DFT results

Within ωB97X-D3(BJ), gaseous IF (name: iodine monofluoride) is found to have an I–F interatomic distance of 1.906 angstrom.